DFT results

Within DFT (PBEsol), CaCdZnTe2Se in No. 5 (remark: doubtful) is found to have a relative permittivity ε_r (electronic contribution, averaged over directions) of 6.892 and a polarization-averaged long-wavelength refractive index of 2.625.
KLi2SbSeS3 in Cm was studied in DFT (PBEsol), where its total (electronic + ionic) dielectric constant equals 8.3.
Zr2TiRh in No. 123 was studied in MACE-MPA-0 (machine-learned potential) (remark: without LO-TO splitting), where its maximum zone-center phonon frequency (no LO-TO splitting) equals 208 cm⁻¹.
Within DFT (PBEsol), Ba2CaPbSe4 in No. 10 is found to have a bulk modulus B of 46 GPa.
Within DFT (PBEsol), HfNi2P2 in No. 164 (at the lattice parameters of TaNi2P2) is found to have a basal-plane ρ_e-ph at 300 K of 19.75 uOhm cm, a phonon contribution to the c-axis resistivity at 300 K of 18.17 uOhm cm, a total EPC strength λ of 0.560 and an electronic MFP λ_e (T = 300 K) of 4.601 nm.
Within HSE06 hybrid DFT, AgLaO2 in No. 194 is found to have a computed lowest direct band-gap energy E_dir of 3.236 eV.
YScN2 in Pmmn was studied in N12, where its ΔE_f equals -1.60 eV/atom.
Within r2SCAN meta-GGA, Mg2SnTe3 in No. 71 is found to have a V/N of 28.6 Å³/atom.
Within r2SCAN meta-GGA, Ca3Ga6BiSb2 in C2/m is found to have a density of states within about 0.4 eV of the Fermi energy of 0.381 states/eV per atom.
Within PET-MAD-S 1.6 (machine-learned potential), TaPt5 in No. 65 (4 GPa) is found to have a lowest q = 0 optical phonon frequency ν_opt (minus sign if imaginary) of 91.33 cm⁻¹.
In5NAs3Sb in No. 160 (1 GPa) was studied in DFT (PBEsol), where its density of states within about 0.2 eV of the Fermi energy equals 0.097 states/eV per atom.
Within HSE06 hybrid DFT, Cd3Se2Te in No. 156 (under biaxial strain of +3% in the (0001) plane, other dimensions fixed) is found to have a computed lowest direct band-gap energy E_dir of 0.950 eV, a strain-induced change in total energy of 17.07 meV/atom and an average of the two in-plane principal stresses (tension taken as positive) of 2.751 GPa.